DFT results

Crystal & Symmetry & Case & Functional & Remark & E$_{form}$ [eV atom⁻¹] & measured \\
\hline
hexagonal indium nitride & - & - & DFT-LDA & doubtful: it includes the strain energy of another functional's geometry & -0.20 & formation enthalpy = -4.2 kcal/mol (298 K) \\
Pb2RuSnO6 & P4/mmm & - & DFT (PBE) & - & -1.12 & - \\
ordered Sn$_{1.5}$Ge$_{0.5}$C & #44 & - & rev-vdW-DF2 & - & 0.66 & - \\
In$_{2}$GaSb$_{2}$As & #156 & - & PBE+D3(BJ) & - & -0.07 & - \\
GeSi$_{2}$C$_{3}$ & #156 & - & PET-OMAD-S (machine-learned potential) & doubtful: it includes the strain energy of another functional's geometry & 0.47 & - \\
LiWO$_{3}$ & #221 & - & r2SCAN+D3(BJ) & - & -2.21 & - \\
VTi$_{3}$Si$_{4}$ & #6 & - & DFT (PBE) & - & -0.67 & - \\
KInCu2O4 & Amm2 & - & revTPSS & doubtful: it includes the strain energy of another functional's geometry & -0.75 & - \\
Sn5ZnSSe5 & Pm & - & DFT (PBE) & - & -0.43 & - \\
ordered PdNiGe$_{0.5}$Si$_{0.5}$ & #187 & - & DFT (PBEsol) & - & -0.37 & - \\
ordered Mg$_{0.25}$Zn$_{0.75}$O & #8 & Cm order with 46% unlike pairs & SevenNet-0 (machine-learned potential) & - & -1.77 & - \\
t-hafnium oxide & - & - & DFT (PBE) & doubtful: it includes the strain energy of another functional's geometry & -3.40 & HfO2 (phase not stated): formation enthalpy = -1147.7 kJ/mol \\
TaNb3C2N2 & R-3m & - & DFT (PBE) & - & -0.82 & - \\
LiV2O4 & P21/m & - & vdW-DF & - & -2.52 & - \\
cubic perovskite barium bismuthate & - & - & DFT-LDA & doubtful: it includes the strain energy of another functional's geometry & -2.17 & - \\
Mg3CuO4 & Cm & - & MACE-MPA-0 (machine-learned potential) & - & -2.22 & - \\
ordered Ga$_{0.5}$Al$_{0.5}$As & #8 & Cm order & DFT (PBEsol) & doubtful: it includes the strain energy of another functional's geometry & -0.36 & - \\
AsCu$_{3}$ & #221 & - & DFT (PBE) & - & 0.04 & AsCu3 (phase not stated): formation enthalpy = -2.8 kcal/mol (298 K) \\
MgCo$_{3}$C$_{2}$ & #181 & - & DFT (PBE) & - & 0.06 & - \\
ordered In$_{0.25}$Ga$_{0.25}$Al$_{0.5}$Sb & #1 & P1 order with 54% unlike pairs & r2SCAN meta-GGA & - & -0.23 & - \\
YSc2InN4 & Cmme & - & DFT (PBE) & doubtful: it includes the strain energy of another functional's geometry & -1.25 & - \\
Cs2NaFe3F12 & C2/m & - & PBE+U & - & -2.86 & - \\
Ca3Ru2O7 & I4/mmm & - & DFT (PBE) & - & -1.92 & - \\
YSc6InN8 & C2/m & - & PET-OMat-S (machine-learned potential) & - & -1.63 & - \\